Calculations on a (001) film of Mo (about 8 Å thick) with r2SCAN yield a D(E) averaged from about 0.2 eV below to about 0.2 eV above EF of 0.812 states/eV per atom.

With HSE06, we obtain for the zeta-Ti4N3(11-20) surface (thickness t = 5.9 Å) a D(E) averaged from about 0.2 eV below to about 0.2 eV above EF of 0.493 states/eV per atom.

Calculations on the ScPtAgIn(110) surface (F-43m) (thickness t = 7.0 Å) with r2SCAN (remark: doubtful) yield a D(E) averaged from about 0.2 eV below to about 0.2 eV above EF of 0.471 states/eV per atom.

Calculations on the RuRh2Pt(110) surface (P4mm) (thickness t = 5.7 Å) with LDA yield a D(E) averaged from about 0.2 eV below to about 0.2 eV above EF of 1.422 states/eV per atom.

Calculations on the Nb6VPt(100) surface (I4/mmm) (thickness t = 6.8 Å) with r2SCAN yield a D(E) averaged from about 0.2 eV below to about 0.2 eV above EF of 1.129 states/eV per atom.

With r2SCAN+rVV10, we obtain for the Ti5Co6Ni(001) surface (Immm) (thickness t = 5.9 Å) a D(E) averaged from about 0.2 eV below to about 0.2 eV above EF of 1.023 states/eV per atom.

With BEEF-vdW, we obtain for the Y2Al(010) surface (Pnma) (thickness t = 10.1 Å) a D(E) averaged from about 0.2 eV below to about 0.2 eV above EF of 1.157 states/eV per atom.

With HSE12, we obtain for the MnAl2Ge(001) surface (Cmcm) (thickness t = 3.9 Å) a D(E) averaged from about 0.2 eV below to about 0.2 eV above EF of 0.477 states/eV per atom, a spin polarisation near the Fermi level of 6.41 % and a maximum site-projected spin moment of 3.537 μB.